According to GGA-PBEsol, Cu substituting for Mo at the coincidence interface of tetragonal MoSi2(110) with Si-terminated 3C-SiC(111) (one solute atom per 0.71 nm², matched at 4:9 surface cells, rotated by 0.1°, SiC strained by -2% and -2.3%) (remark: not checked against measurements; an idealized interface, with no sites tried inside the SiC) has a segregation energy at the most stable site, relative to a substitutional site in bulk MoSi2 (negative = favorable segregation) of -1.84 eV.
At the harmonic transition-state theory on optB88-vdW//rev-vdW-DF2 level, bond cleavage in adsorbed HN(CH3)2 yielding N(CH3)2* + H* on the Mo/Si termination of tetragonal MoSi2(110) (remark: the same calculation in rev-vdW-DF2 missed its lab check on barriers) shows a log10 of the forward rate constant in s⁻¹ at 200 °C of 1.1, a log10 of the forward rate constant in s⁻¹ at 300 °C of 3.3, a log10 of the forward rate constant in s⁻¹ at 400 °C of 4.9, a log10 of the backward rate constant in site⁻¹ s⁻¹ at 300 °C and unit coverages of 2.9 and a log10 γ at 300 °C, γ = reaction probability per gas-surface collision of -2.3.
At the LAK on r2SCAN geometries level, Ge-doped GaSb (F-43m, 5.5×10²⁰ cm⁻³, 3.12% of Sb sites substituted) (periodic array of neutral dopants, at the undoped r2SCAN+rVV10 lattice, no spin-orbit coupling) (remark: not checked against measurements) shows a dopant-induced VB edge shift (host-core reference) of 0.060 eV, a spectral weight PKm(k) of the valence band edge state of 99 %, a Ge share of the VB edge of 2.2 %, a conduction-band shift ΔEc relative to the undoped crystal, aligned at the host cores of 0.020 eV, a remaining spectral weight at the bottom of the conduction band of 100 % and a CBM weight on Ge of 1.8 %.
At the optB88-vdW//rev-vdW-DF2 level, SiH3N(CH3)2 adsorbed on Si-terminated NiSi2(111) precovered with 15.6 Ni per nm² (1.15 nm² cell) (remark: the same calculation in rev-vdW-DF2 missed its lab check on clean surfaces; it binds differently on the clean surface) shows a change in adsorption energy relative to the clean surface (positive = weaker binding) of -1.23 eV.
At the ωB97M-V/SMD//B3LYP-D4 level, the aqueous-phase reaction of HF, aided by H3O⁺, with the silicon nitride model compound Si(NH2)3-NHSi(OH)3 to break the Si–N bond (3 further explicit waters, etchant at 1 mol/L, its parts already together, associative path) (remark: this method missed its lab check) shows an electronic complexation energy (reactant complex minus separated reactants) of -117.5 kJ mol⁻¹, an electronic energy change from the separated reactants to the first transition state (forming the Si-F bond) of -106.2 kJ mol⁻¹, an electronic energy change from the separated reactants to the first intermediate (adduct) of -216.9 kJ mol⁻¹, an electronic energy at the second saddle point (forming Si···O bond) with the separated reactants taken as zero of -167.1 kJ mol⁻¹, an electronic energy change on forming the second intermediate (an adduct) from the isolated reactants of -178.4 kJ mol⁻¹ and a relative electronic energy of TS3 (H transfer, separated reactants set to zero) of -165.9 kJ mol⁻¹.
At the transition-state theory on r2SCAN+rVV10 with PBEsol's prefactor level, a single Bi adatom at a B step (with a triangular microfacet) of Ti(0001) (remark: this method missed its lab check on barriers; the prefactor is assumed, and may be tenfold off) shows a single-path rate of adatom descent at the step via atomic exchange at 25 °C of 6.4e+08 s⁻¹, a single-path rate of adatom descent at the step via atomic exchange at 100 °C of 2.8e+09 s⁻¹, a single-path rate of adatom descent at the step via atomic exchange at 250 °C of 1.5e+10 s⁻¹ and a single-path rate of adatom descent at the step via atomic exchange at 400 °C of 3.8e+10 s⁻¹.
At the r2SCAN+rVV10 level, a shorted metal-ferroelectric-metal structure of Pca2_1 ZrO2(001) with N-terminated HfN(111) as top and bottom electrodes (8 cation planes thick, rock-salt HfN strained to fit the film, abrupt single-domain model, polarization counted from cubic fluorite, planes counted from the interface that the polarization points away from) (remark: not checked against measurements; an electrode reconstructed) shows an average cation Bader charge in cation layer 7 of 2.66 e and an average cation Bader charge in cation layer 8 of 2.55 e.
According to LAK on r2SCAN geometries, an O atom (bonded to 2 In, 1 Ga and 1 Zn; 2.54 Å from the defect) at an O vacancy (charge 0; the missing O was bonded to 1 In and 2 Ga; nearest metals In at 1.6 Å, Ga at 1.7 Å, Ga at 2.2 Å, Zn at 3.4 Å and Zn at 3.5 Å) in amorphous In-Ga-Zn oxide (In:Ga:Zn = 2:1:1) (remark: such values missed their lab check; a learned potential made the glass) has an oxygen-17 quadrupolar coupling C_Q of 2.22 MHz.
According to GGA-PBEsol, polar orthorhombic (Pca21) ZrO2 with Y on 6.25% of the cation sites and V on 6.25% of the cation sites (stress-free, one quasi-random Zr28Y2V2O64 cell, single domain, axis 1 the long one and 3 along the polarization as counted from fluorite) (remark: not checked against measurements; functionals disagree widely) has a clamped-film piezoelectric coefficient d33,f along c of -3.18 pm/V.
According to HSE06 on r2SCAN+rVV10 geometries, the 180° domain wall on (100) in polar orthorhombic (Pca21) Hf0.75Zr0.25O2 (with the tetragonal pattern kept and the polar layers shifted by half a cell, cations ordered with one Zr in each 12-atom cell) (remark: not checked against measurements; no true barrier, as the top lies below an end in this method) has an energy barrier for collective wall migration by one step (O remains in its cation tetrahedron) of -2.6 mJ/m².
At the HSE06 ΔSCF on r2SCAN geometries level, a Zn atom (neighbours O at 1.94, 1.95 and 2.13 Å; H at 1.64 Å; nearest metal Ga at 2.99 Å; 1.64 Å from the defect) at interstitial H (charge -1; as H on metal; nearest metals Zn at 1.6 Å, Zn at 1.6 Å, Ga at 2.7 Å, Ga at 3.0 Å and Ga at 3.4 Å) in amorphous Ga-Zn oxide (Ga:Zn = 1:1) (remark: not checked against measurements; a learned potential made the glass; usually not the lowest form at this charge; includes a lasting rearrangement of the glass; without the cell's charged background, about 0.2 eV higher per unit of positive charge) shows a ΔEB(Zn 2p) with respect to the pristine-film Zn average of 0.23 eV.
According to rev-vdW-DF2//r2SCAN+rVV10, InMe3 adsorbed on bare rutile GeO2(110) (coverage 0.93 per nm², reacted: split into InC2H6 (on O) and CH3 (on Ge), 1 In-C bond opened) (remark: not checked against measurements; depends on the slab's thickness) has a ΔE_ads, reactive, from the gas phase (exothermic < 0) of -2.84 eV.
At the r²SCAN level, an O vacancy with added H near the interface of Hf0.5Zr0.5O2/SiO2 on Si(001) (0.1 Å into the amorphous Hf0.5Zr0.5O2 from interface 2, the first interface of SiO2 with Hf0.5Zr0.5O2) (remark: one site in one model; the defect moves or rebonds away from this site; includes a wider rearrangement of the stack; a lower structure may be missing; not checked against measurements) shows a BE relative to gas-phase atomic H (EF = (EC + EV)/2 of Si, positive = favorable binding) of 1.96 eV.
At the PBEsol on HSE06 geometries level, Os substituting for Zr in monoclinic ZrO2 in P2_1/c, no. 14 (charge -3, spin 1/2, about C1 symmetry, nucleus: Zr with 7 O at 2.05 to 2.36 Å, 3.65 Å from the atom with the most spin) (remark: hardly checked against measurements for such a metal; this charge is never the stable one; the isotropic part is numerically unsure by about 3 MHz; the isotropic part lacks core polarization) shows an a_iso(⁹¹Zr) of -6.21 MHz.
At the DD-PBE0 on HSE06 geometries level, the Li–Zn complex (Li_Al–Zn_Al) in AlN (charge 0, spin 3/2, about Cs symmetry, nucleus: Zn with 4 N at 1.98 to 2.04 Å, part of the defect, 3.78 Å from the atom with the most spin) (remark: the isotropic part lacks core polarization) shows an a_iso(⁶⁷Zn) of -11.1 MHz and a Zn-67 anisotropic HFCC A_dip (A∥ = A_iso + 2A_dip) of 2.28 MHz.
According to harmonic transition-state theory on rev-vdW-DF2, Hf(NH)F2(ads) → Hf(NH)F(ads) + F(ads) on HfN(100) with mixed Hf/N termination (remark: this method missed its lab check on barriers) has a log10 of the forward rate constant in s⁻¹ at 200 °C of 2.6, a log10 of the forward rate constant in s⁻¹ at 300 °C of 4.2, a log10 of the forward rate constant in s⁻¹ at 400 °C of 5.4 and a log10 of the backward rate constant in site⁻¹ s⁻¹ at 300 °C and unit coverages of 5.1.
At the rev-vdW-DF2//r2SCAN+rVV10 level, the reaction Sc(NH2)3* → Sc vacancy + Sc(NH2)3(g) at a top Sc atom (originally bonded to 5 F) on ScF3(100), fivefold site (1.62 nm² cell) (remark: not checked against measurements; a state may be metastable; includes a rearrangement of the surface; the vacancy's form may be peculiar to r2SCAN+rVV10) shows a desorption energy (E_des) of the etch product of 5.40 eV.
At the rev-vdW-DF2 level, the band of the bend of CH bonded to two C and Co (mixed with the bend of CH bonded to two C; the highest in wavenumber of 3 such; 2 modes per cell) at the reacting site after the step aniline → NHPh* + H* (aniline dissociates at a bond to H) on clean (0001) surface of cobalt (0.8 nm² cell) (remark: such values missed their lab check in r2SCAN+rVV10; the product may have lower forms) shows a harmonic freq. (intensity-weighted avg.) of 1361 1/cm.
According to HSE06-D3(BJ)//r2SCAN+rVV10, a neutral Al atom on Ge's site in Ge(110) surface covered with adsorbed chlorine (1.36 nm² cell) (remark: r2SCAN+rVV10 missed its lab check; includes the strain of a crowded layer) has a segregation energy from the 6th to the 2nd atomic layer, negative if favorable of 0.07 eV, a segregation energy from the sixth atomic layer to the third atomic layer, negative if favourable of 0.01 eV and an E_seg, 6th → 4th layer (negative if favorable) of -0.01 eV.
At the BEEF-vdW on rescaled rev-vdW-DF2 geometries level, substitutional Sc at a top-layer Si site of the Si-terminated ZrSi2(021) surface (axes c < a < b) (remark: the same calculation in rev-vdW-DF2 missed its lab check on pure metals) shows a formation energy of substitutional Sc on the Si site (referenced to the elemental solids) of 0.60 eV and a seg. energy (ref. like site at depth 5.6 Å, negative favors this site) of -0.62 eV.
According to G0W0@ωB97X-D3(BJ)//ωB97X-D3(BJ), gaseous ZrCpCl (name: chloro(cyclopentadienyl)zirconium) (remark: not checked against measurements) has an electron binding energy of occupied level 1, numbered downward from the highest with degenerate levels taken together of 6.4 eV, an electron binding energy of occupied level 2, numbered downward from the highest with degenerate levels taken together of 6.8 eV, an electron binding energy of occupied level 3, numbered downward from the highest with degenerate levels taken together of 9.6 eV, an electron binding energy of occupied level 4, numbered downward from the highest with degenerate levels taken together of 11.1 eV, an electron binding energy of occupied level 5, numbered downward from the highest with degenerate levels taken together of 11.6 eV and an electron binding energy of occupied level 6, numbered downward from the highest with degenerate levels taken together of 13.6 eV.
According to r2SCAN+rVV10, the etch step XeF2(g) → F (on 3 Ni) + XeF (on 2 Ni) (XeF2 breaking its Xe-F bond) on adsorbate-free Ni(111) (0.83 nm² cell) (remark: not checked against measurements; no saddle was found) has an energy barrier from the start of the reaction path of 0.00 eV.
According to ωB97M-V//ωB97X-D3(BJ), the reactant complex of the gas-phase oxidative addition Rh(C2H4)(acac) + N2H4 → Rh(C2H4)(acac)(NH2)2 (singlet; acac: acetylacetonate) (remark: not checked against measurements) has a ΔH(298 K) relative to separated reactants of -155.1 kJ mol⁻¹.
According to HISS, the Nb–Si complex (Nb_Hf–Si_Hf) in baddeleyite-type HfO2 (net spin 1 μB at charge 0 and 2 μB at charge -1, in a metastable form at charge 0) (remark: this method missed its lab check) has a charge-state transition level (-1/0) referenced to the VBM of 4.85 eV and a charge-state transition level (-1/0) under the CBM of 1.72 eV.